Compound, Space group, Functional, Formation energy referenced to the C2/c phases of AuO and AgO [meV atom⁻¹]
Ag3AuO4, "P-1, triclinic", MACE-MPA-0 (machine-learned potential), 4.125